Calculated properties

We ran B2GP-PLYP-D3(BJ)//ωB97X-D3(BJ) on the gas-phase dissociative ionization e⁻ + ZnF(NH2) → ZnF⁺ + NH2 + 2 e⁻ (remark: not checked against measurements) and found that its thermodynamic energy threshold E$_{thr}$ at 0 K is 12.91 eV.
We ran PBEsol on HSE06 geometries on an Y monovacancy in C-type Y$_{2}$O$_{3}$ (0 charge state, spin-1/2, at the Y site with 6 O neighbors at an average distance of 2.28 Å, near-C2 symmetry) and found that its spin population summed over all O atoms is 1.00 electrons and its spin population summed over all Y atoms is 0.00 electrons.
We ran r2SCAN+rVV10 on a full inhibitor layer of ethanol (bound by EtOH → C2H5O* + ½ H2) on bare (111) face of copper (lateral cell area 1.48 nm², 4.7 molecules per square nanometre) (remark: this method missed its lab check on layers' densities and losses) and found that its reaction energy per molecule, averaged over the layer is -0.51 eV and its ΔE for re-adding the most weakly bound molecule to the layer is -0.37 eV.
When acetylacetone (enol) adsorbed on bare CoSi2(111), ending in a Si-Co-Si trilayer (coverage 0.91 per nm², intact) is calculated with r2SCAN+rVV10, the Bader charge on the adsorbate (net, positive for electron loss) is -1.04 e and the Φ(with adsorbate) − Φ(without adsorbate) is -1.11 eV.
When the B20 CoSi(001) / one sheet of graphene / B20 CoSi(001) junction (listed from the bottom up, matched at 4:15:4 surface cells, strained by up to 1.5%, each crystal's close-packed rows turned from the last one's by 7° then 7°, taking the sheet's zigzag rows) is calculated with LDA + Landauer transport (remark: the same calculation in r2SCAN missed its lab check on sharp joins of pure metals; an idealized interface; sensitive to the cell, as the crystal has few channels; its magnetic state is unsure; a lower structure may exist), the resistance-area product is 706 fΩ m², the mean electron reflection probability is 98.3 % and the conductance per area from the Landauer formula is 0.001393 ×10¹⁵ S/m².
When the reaction SiH3(g) + H* → SiH4(g) (abstraction by a radical) at a surface Si atom on H-covered 4H-SiC(0001) (0.98 nm² cell) is calculated with transition-state theory on HSE06-D3(BJ)//r2SCAN+rVV10 with a CCSD(T) cluster correction (remark: r2SCAN+rVV10 missed its lab check on barriers; a barrierless path may exist), the log10 of the rate in s⁻¹ per unoccupied site for gas-phase reactant at 1 Torr crossing the barrier at 1100 °C is 4.5.
When HfI$_{4}$ adsorbed on α-cristobalite SiO$_{2}$(101) with a mixed termination of 2.4 trimethylsiloxy and 2.4 OH nm⁻² (not dissociated, surface concentration 0.61E14 cm-2) is calculated with RPBE-D3//r2SCAN+rVV10 (remark: not checked against measurements; distant slab atoms move, so it may depend on the cell's size; one of several forms of this termination), the energy of adsorption, negative when adsorption is favorable is -0.56 eV.
We ran PBE0-D3(BJ)/SMD//B3LYP-D4 with no outer waters on the aqueous conversion of [La(HO2)(H2O)7]²⁺ (distorted capped square antiprismatic, singlet, ligand bound by 1 O and 1 OH, protonated at coordinated O) to [La(HO2)(H2O)6]²⁺ (dodecahedral, singlet, ligand bound by 1 O and 1 OH, protonated at coordinated O) (balanced by liquid water; ligand, in any protonation state: peroxide) (remark: not checked against measurements) and found that its standard free energy change ΔG° at 25 °C is -3.3 kJ/mol.
We ran LC-ωPBE-D3(BJ)/SMD//B3LYP-D4 on OH⁻ attack on a Si(GeH$_{3}$)F$_{2}$-GeH$_{3}$ cluster representing SiGe with Si–Ge bond rupture in aqueous medium (1 M etchant, 3 more waters treated explicitly, associative channel) (remark: this method missed its lab check; the change with temperature is unreliable; rough, as its top isn't a saddle; ωB97M-V's barriers for Ge and SiGe are far above those from measured etch rates) and found that its log10 of the Eyring rate constant per bond (s⁻¹) at 80 °C and 1 M etchant is 4.8.
We ran BEEF-vdW on rescaled rev-vdW-DF2 geometries on Pt in place of one Co atom 3.0 Å below the Co/Si-terminated CoSi(100) surface (remark: the same calculation in rev-vdW-DF2 missed its lab check on pure metals) and found that its energy change on moving the impurity to this site from an equivalent site 4.3 Å below the surface is -0.12 eV.
When the reaction Si2H6(g) → Si2H5* + H* (dissociative adsorption) at the two atoms of one dimer (bare Si and bare Si) on clean Si(001)-(2×1) with one subsurface Sn atom just below the reaction site (periodic surface cell, 2.36 nm²) is calculated with transition-state theory on rev-vdW-DF2//r2SCAN+rVV10 (remark: r2SCAN+rVV10 missed its lab check on barriers), the log10 of the rate in s⁻¹ per unoccupied site for gas-phase reactant at 1 Torr crossing the barrier at 400 °C is 3.3, the log10 of the rate in s⁻¹ per unoccupied site for gas-phase reactant at 1 Torr crossing the barrier at 600 °C is 2.9, the log10 of the rate in s⁻¹ per unoccupied site for gas-phase reactant at 1 Torr crossing the barrier at 800 °C is 2.8, the log10 of the rate in s⁻¹ per unoccupied site for gas-phase reactant at 1 Torr crossing the barrier at 1000 °C is 2.7, the log10 of the rate constant in s⁻¹ from the adsorbed state at 400 °C is 10.3 and the log10 of the rate constant in s⁻¹ from the adsorbed state at 600 °C is 10.8.
We ran GGA-PBEsol on perovskite CaHfO3 (stress-free, space group Pnma) (remark: not checked against measurements) and found that its minimum Γ-point optical phonon wavenumber (20-atom cell, without LO/TO splitting) is 83 1/cm and its frequency of the highest zone-center optical mode (20 atoms per cell, no LO/TO splitting) is 790 1/cm.
We ran harmonic transition-state theory on RPBE//rev-vdW-DF2 on SiHCl* -> SiCl* + H* on PtSi(011) with Si termination, in the b < a < c setting and found that its log10 of the forward rate constant in s⁻¹ at 200 °C is 8.9, its log10 of the forward rate constant in s⁻¹ at 300 °C is 9.7, its log10 of the forward rate constant in s⁻¹ at 400 °C is 10.2 and its log10 of the backward rate constant in site⁻¹ s⁻¹ at 300 °C and unit coverages is 5.5.
We ran PBEsol on r2SCAN+rVV10 geometries on a free-standing (011) film of 12 cation layers cut from antipolar orthorhombic (Pbca) ZrO2 (indexed on a 10.1 × 5.3 × 5.1 Å cell, bare) (remark: not checked against measurements) and found that its γ$_{surf}$ (mean of both faces) is 1.62 J m-2, its excess energy over the monoclinic bulk crystal (space group P21/c) is 352.0 meV per cation, its bulk energy of the parent phase with respect to monoclinic P21/c bulk is 41.0 meV per cation and its size of the vacuum-level shift from one face to the other is 0.01 eV.
We ran B2GP-PLYP-D3(BJ)//ωB97X-D3(BJ) on gaseous SeMe(vinyl) (name: methyl(vinyl)selenium) (remark: not checked against measurements) and found that its VIE is 8.15 eV and its adiabatic ionization energy is 8.02 eV.
We ran ωB97X-D3(BJ) on gaseous AsO2F⁺ (doublet, cation of: fluorodioxoarsenic) and found that its net Hirshfeld charge on the As atom is 1.05 e, its least positive Hirshfeld partial charge among the oxygen atoms is -0.13 e, its highest q$_{Hirshfeld}$ among the O atoms is 0.09 e, its net Hirshfeld charge on the F atom is -0.01 e, its Hirshfeld ρ$_{s}$(As) is 0.04 and its least positive Hirshfeld spin population of any oxygen atom is 0.01.